Calculated properties

| formula | system | method | remark | vertical level above valence band of 4H-SiC (charge -1 to -2) [eV] | relaxation energy after the vertical transition (charge -1 to -2) [eV] | vertical level above valence band of 4H-SiC (charge -2 to -1) [eV] | relaxation energy after the vertical transition (charge -2 to -1) [eV] | mass-weighted displacement ΔQ between the charge states (-1/-2) [amu^½ Å] |
|---|---|---|---|---|---|---|---|---|
| near-interface Si vacancy at nitrided SiO2 on the polar faces of 4H-SiC | 6.4 Å into the 4H-SiC from interface 2, the C face, (000-1), of 4H-SiC against nitrided SiO2, at a site bonded to 4 C | HSE06 | one site in one model; this method missed its lab check | 2.67 | 0.31 | 2.03 | 0.32 | 0.8 |